Mg4Al [Immm] | PET-OMAD-S (machine-learned potential) | Hill-averaged shear modulus GH: 19.58 GPa | E_VRH: 50.20 GPa | isotropic Poisson ratio (VRH): 0.282 | longitudinal wave velocity of the polycrystalline aggregate: 5.725 km s⁻¹ | polycrystalline shear wave velocity: 3.155 km s⁻¹ | Debye temperature (elastic): 379.6 K